DFT results

| formula | symmetry | case | functional | remark | result |
|---|---|---|---|---|---|
| Si(001)/SiO₂/Hf₀.₅Zr₀.₅O₂ stack | - | model's 3 O atoms bonded to one Hf and one Si in the amorphous SiO2 on the channel's lower face in a stack | PBEsol on HSE06 geometries | atoms' shifts narrowly missed their lab check; one small model of the interface; includes this model's interface dipole | mean initial-state O 1s binding energy relative to its average within the amorphous SiO₂ film on the top face of the channel -0.64 eV; minimum initial-state O 1s core-level shift relative to the mean binding energy inside the amorphous SiO₂ on the top surface of the channel -0.78 eV; maximum initial-state O 1s core-level shift relative to the mean line inside the amorphous SiO₂ on the upper face of the channel -0.53 eV |
| initially bare Rh(100), after adsorbing 3.5 O per nm² | - | reaction 1/2 O2(g) → O(surface), 1.15 nm² cell | r2SCAN+rVV10 | this method missed its lab check; its electronic state is in doubt | average reaction energy from zero to this coverage -2.33 eV; mean energy of reaction for raising the coverage from 0.9 per nm² to this value -2.34 eV |
| cubic Y2O3 | Ia-3 | N on O's site, charge +3, spin 1, about C1 symmetry, nucleus: O with 4 Y at 2.28 to 2.31 Å, 2.88 Å from the atom with the most spin | PBEsol on HSE06 geometries | this charge is never the stable one | ¹⁷O hyperfine coupling (Axx + Ayy + Azz)/3 -2.03 MHz; anisotropic ¹⁷O hyperfine coupling constant b (A∥ = a + 2b) -3.74 MHz; e²qQ/h for ¹⁷O 1.13 MHz; Voronoi spin population of the atom 0.045 electrons |
| β-Ga2O3 | C2/m | Fe on Ga's site next to interstitial H, charge +1, spin 5/2, on the Ga site with 6 O at a mean 2.00 Å, about Cs symmetry, nucleus: Fe with 6 O at 1.92 to 2.16 Å, part of the defect and with the most spin | HSE | transition-metal guests' couplings missed their lab check; the orbital term is left out, and may be large | isotropic ⁵⁷Fe hyperfine coupling constant A_iso -20.1 MHz; iron-57 axial hyperfine constant (A∥ − A_iso)/2 -0.14 MHz |
| oxygen at the [11̄0] tilt Σ11 (332) symmetric coincidence-site-lattice grain boundary in FCC Cu | - | area per solute atom of 1.20 nm² | RPBE | the same calculation in r2SCAN missed its lab check | solute trapping energy at the most stable trap site relative to an interstitial site in bulk Cu, negative if trapped -0.84 eV |
| amorphous InGaZnO_x (In/Ga/Zn molar ratio 1/3/6) | - | O atom (bonded to 2 Ga and 1 Zn; 3.42 Å from the defect) at interstitial H (charge -1; as H on metal; nearest metals Ga at 1.6 Å, Zn at 1.9 Å, Ga at 2.5 Å, Zn at 3.2 Å and Zn at 3.5 Å) | r²SCAN | such values missed their lab check; a learned potential made the glass; usually not the lowest form at this charge | NQCC C_Q for ¹⁷O 5.16 MHz; electric-field-gradient (EFG) asymmetry η 0.81 |
| silicon (Si) | - | gold–fluorine complex (Au_Si–Fᵢ), spin-polarized, total moment 0 μB at charge state +2 and 1 μB at charge state +1 | HISS | it has rearranged away from the named sites; such barriers missed their lab check, and real ones can be far lower | non-radiative electron-capture barrier by Marcus theory, starting from charge state +2 2.28 eV; ΔEb for hole capture, q = +1 (classical, from potential energy curves along the configuration coordinate) 0.02 eV; nonradiative hole capture barrier in the Marcus approximation, charge state +1 before capture 0.02 eV |
| aluminum nitride (AlN) | - | aluminum self-interstitial (Alᵢ), charge +2, spin 1/2, about C3v symmetry, nucleus: N with 5 Al at 1.83 to 2.21 Å, 1.83 Å from the atom with the most spin, mean of 3 alike | HSE | this charge is never the stable one | ¹⁴N A-tensor eigenvalue of smallest magnitude 15.0 MHz; ¹⁴N principal hyperfine coupling constant (middle by magnitude) 15.1 MHz; A(¹⁴N) principal value (largest in magnitude) 19.9 MHz; core-polarization contribution to the ¹⁴N isotropic hyperfine coupling constant -1.14 MHz |